{"formula": "Sr3SnO4", "sg": "I-43m", "xc": "r2SCAN", "theoretical band gap [eV]": 2.00}
{"formula": "SrCu8Au4Zn", "sg": "I4/mcm", "xc": "r2SCAN", "compression modulus [GPa]": 119}
{"formula": "Na2PbNiO4", "sg": "I212121", "xc": "r2SCAN+U", "remark": "the magnetic order is undecided", "net spin moment [μ_B/atom]": 0.15}
{"formula": "NiAs-type barium oxide", "xc": "r2SCAN", "enthalpy of formation [eV/atom]": -2.65, "expt.": "BaO (NaCl type, Fm-3m): formation enthalpy -553.5 kJ/mol (298 K)"}
{"formula": "La9ScAl4S21", "sg": "R3", "xc": "r2SCAN", "net spin moment [μ_B/atom]": 0.00}
{"formula": "Ag2BeSiO4", "sg": "I-4", "xc": "the Bethe-Salpeter equation (on r2SCAN's bands)", "BSE-calculated electron–hole binding energy of the lowest-lying spin-singlet exciton [eV]": 0.482, "offset above S_1 of the lowest singlet exciton that is not optically dark [meV]": 0.000}
{"formula": "Cs2TlSb7(10-1) slab", "sg": "P-1", "xc": "r2SCAN+rVV10", "E_surf [J/m2]": 0.16}
{"formula": "Li3AuZnAlAs3", "sg": "C2221", "xc": "r2SCAN", "compression modulus [GPa]": 65}
{"formula": "YbYHf2Si8C3N11", "sg": "P1", "xc": "r2SCAN", "density ρ [g/cc]": 5.87, "energy relative to competing phases [meV/atom]": 39, "E_coh [eV/atom]": 6.32}
{"formula": "AlHfTaO6", "sg": "P21/c", "xc": "r2SCAN", "modulus of rigidity [GPa]": 85, "Young's modulus [GPa]": 215}
{"formula": "Cs4NaSn8TeI3Cl16", "sg": "P1", "xc": "HSEsol", "average volume per atom [Å³/atom]": 35.4}
{"formula": "La3ThSi8", "sg": "C222", "xc": "r2SCAN", "enthalpy of formation [eV/atom]": -0.67}